Computed values

| Compound | Space group | Case | Functional | Result |
|---|---|---|---|---|
| ScHfN2 | P4/mmm, #123 | point defect Pb_{Hf}, 1 in every 8 substituted | LDA | average DOS within approximately ±0.4 eV of the Fermi level 0.198 states/eV per atom |
| Ni2AuCuSn4 | P-3m1 | Bi substituting for Sn (next to 3 Cu and 3 Ni), 1 in 16 | r2SCAN+SOC | average DOS within approximately ±0.4 eV of the Fermi level 0.424 states/eV per atom |
| MgNiSn2 | Cmmm, #65 | point defect Pd_{Ni}, 1 in every 9 substituted | HSE06 | average DOS within approximately ±0.4 eV of the Fermi level 0.278 states/eV per atom |
| MgZr3N | Cmcm, #63 | neutral point defect V_{Zr} (15-fold site), 30-atom supercell | PBEsol | average DOS within approximately ±0.4 eV of the Fermi level 0.720 states/eV per atom |
| Y2PtGa8 | P4/mmm, #123 | neutral point defect V_{Ga} (site 3 of 3), 33-atom supercell | HISS | average DOS within approximately ±0.4 eV of the Fermi level 0.277 states/eV per atom |
| B1 indium monoarsenide | - | point defect Pt_{In}, 1 in every 16 substituted | PBEsol | average DOS within approximately ±0.4 eV of the Fermi level 0.492 states/eV per atom |
| TiNb3C2As2 | P3m1, #156 | point defect Zr_{Ti}, 1 in every 4 substituted | r2SCAN+rVV10 | average DOS within approximately ±0.4 eV of the Fermi level 0.293 states/eV per atom |
| Ti4Fe5Al | P4/mmm | neutral Al vacancy, 40-atom cell | r²SCAN | average DOS within approximately ±0.4 eV of the Fermi level 0.494 states/eV per atom; spin polarization near the Fermi level -16.55 %; total magnetic moment per cell 9.702 Bohr magnetons; largest local magnetic moment (spin contribution) 1.871 Bohr magnetons |
| Hf2Cu2Ga | P4/mbm | Ge substituting for Ga, 1 in 6 | PBEsol | average DOS within approximately ±0.4 eV of the Fermi level 0.582 states/eV per atom |
| PdCr2Te4 | I4_1/amd, #141 | - | PBEsol | average DOS within approximately ±0.4 eV of the Fermi level 0.532 states/eV per atom; spin polarization near the Fermi level 19.85 %; largest local magnetic moment (spin contribution) 2.860 Bohr magnetons |
| Fe4AlSi3 | P4/mmm, #123 | - | MS1 | average DOS within approximately ±0.4 eV of the Fermi level 0.297 states/eV per atom |
| YHfSb | P4/nmm, #129 | neutral point defect H_{i}, 24-atom supercell | LDA | average DOS within approximately ±0.4 eV of the Fermi level 0.743 states/eV per atom |
| VPt8 | I4/mmm | - | HISS | average DOS within approximately ±0.4 eV of the Fermi level 0.717 states/eV per atom |
| Zr5Ga2C3 | C2/m, #12 | point defect Ge_{Ga}, 1 in every 6 substituted | r2SCAN+D3(BJ)-ATM | average DOS within approximately ±0.4 eV of the Fermi level 0.275 states/eV per atom |
| cubic Laves phase ThOs2 | - | point defect Fe_{Os}, 1 in every 16 substituted | r2SCAN+rVV10 | average DOS within approximately ±0.4 eV of the Fermi level 0.912 states/eV per atom; spin polarization near the Fermi level -3.09 %; total magnetic moment per cell 2.072 Bohr magnetons; largest local magnetic moment (spin contribution) 2.800 Bohr magnetons |
| Ti4InN2S | P-6m2, #187 | point defect Tl_{In}, 1 in every 4 substituted | HSE06 | average DOS within approximately ±0.4 eV of the Fermi level 0.386 states/eV per atom |